First-principles data

Within r2SCAN+D3(BJ), MgCd4Te2S3 (space group Cm) (remark: doubtful: it includes the strain energy of another functional's geometry) is found to have an enthalpy of formation of -0.83 eV atom⁻¹. Within r2SCAN, AgNi5 (space group Pmmm) (remark: without LO-TO splitting) is found to have an ω_max(Γ) of 276 1/cm. Within rMS-RPBEl, YAgSSe (space group R3̄m) is found to have an enthalpy of formation of -1.23 eV atom⁻¹. Mg₂ZnSeTe₂ (space group I4̄m2) was studied in PBEsol, where its hole effective mass (harmonic mean over directions) equals 0.344 m_0, its shear modulus (VRH average) equals 16.14 GPa, its VRH-averaged elastic modulus E equals 43.15 GPa, its second-order elastic constant C11 equals 71.66 GPa and its second-order elastic constant C12 equals 24.02 GPa.